Calculated properties

Task: estimate the r2SCAN+rVV10 result for a slab model of the orthorhombic Pca21 ZrO2 (101) surface (free-standing, 6 cation layers) (polar axis ∥ c, H2O adsorbed on both sides (3 per side per 37 Å² cell), the positive side losing 1 H⁺ per cell to the negative side) (remark: not checked against measurements).
Answer: polar displacement in the film's middle as a share of the bulk's (along the bulk's direction) 106 %, polar displacement of the cations relative to the anions in the film's middle (in-plane magnitude) 0.207 Å and polar displacement of the cations relative to the anions in the film's middle (toward the positive face) 0.227 Å